First-principles data

ZnO, Al dopant on a Zn site adjacent to a Cu dopant on a Zn site, charge +1, Cs symmetry by RPBE at r2SCAN's lattice => ⟨d(Al–O)⟩ over 4 O neighbors of the defect Al 1.789 angstrom